Calculated properties

Q: What does r2SCAN+rVV10 give for CsNa2CuAg2Sb2 in C2/m?
A: The average volume per atom is 28.6 Å³/atom.

Task: estimate the r2SCAN+rVV10 result for Ru₈Te₁₃S₃ in R3.
Answer: average volume per atom 20.7 Å³/atom